Simulation summary

formula  symmetry  case  method  remark  result
Sr₂CaIn₃Bi₆  C2/m  -  PBEsol  -  density of states within about 0.4 eV of the Fermi level 0.452 states/eV per atom; highest zone-centre vibration of the computed cell 153.6 cm⁻¹; energy of mixing from SrInBi2 and CaInBi2 in the P4/mmm structure 0.527 meV/atom
V₂TiReS₈  Pmm2  -  PBEsol+SOC  -  density of states within about 0.4 eV of the Fermi level 0.310 states/eV per atom; largest spin moment on one atom 0.763 μB; largest orbital moment on one atom, in size 0.002 μB
HfV₂N₃  P-6m2  -  BEEF-vdW  -  density of states within about 0.4 eV of the Fermi level 0.444 states/eV per atom
Ta₂Zr  C2/m  -  HSE06  -  density of states within about 0.4 eV of the Fermi level 0.984 states/eV per atom
In₅GaS₈  I-4  P = 6 GPa  PBEsol  -  density of states within about 0.4 eV of the Fermi level 0.204 states/eV per atom
Ta4ZrNbW2Co4  Amm2  +0.75% biaxial strain in the (001) plane  PBEsol  -  density of states within about 0.4 eV of the Fermi level 0.940 states/eV per atom; energy relative to the unstrained cell 1.610 meV/atom; mean in-plane stress, positive in tension 2.236 GPa
Sc₄Au₆CuAg  I4mm  -  HSEsol  -  density of states within about 0.4 eV of the Fermi level 0.269 states/eV per atom
IrPtO₄  Cmmm  -  HSE06  doubtful: the cells may be in different spin or electronic states, so their differences needn't come from the stated change  density of states within about 0.4 eV of the Fermi level 0.336 states/eV per atom; highest zone-centre vibration of the computed cell 805.8 cm⁻¹
La2NiZnC  P4/mmm  -  HSE06  -  density of states within about 0.4 eV of the Fermi level 0.658 states/eV per atom
Ti4NiAg  P4/mmm  -  HSE06  -  density of states within about 0.4 eV of the Fermi level 0.501 states/eV per atom
La₂RuPtSi₆  Amm2  -  LDA  -  density of states within about 0.4 eV of the Fermi level 0.329 states/eV per atom
Au5Sn  P-1  -  rMS-RPBEl  -  density of states within about 0.4 eV of the Fermi level 0.321 states/eV per atom
LaCoSi  P4/nmm  -  PBEsol  -  density of states within about 0.4 eV of the Fermi level 0.688 states/eV per atom; spin polarisation near the Fermi level 12.38 %; largest spin moment on one atom 0.298 μB
CuIr₂Sn₂  C2/m  -  HSE06  -  density of states within about 0.4 eV of the Fermi level 0.406 states/eV per atom
TiPdZn₂  Imm2  -  AM05  -  density of states within about 0.4 eV of the Fermi level 0.492 states/eV per atom
Mg₆NiPtPd₄  I4/mmm  +1.6% strain along the [001] axis, no transverse cell relaxation  HSE06  -  density of states within about 0.4 eV of the Fermi level 0.239 states/eV per atom; energy relative to the unstrained cell 1.734 meV/atom; uniaxial stress, positive in tension 2.251 GPa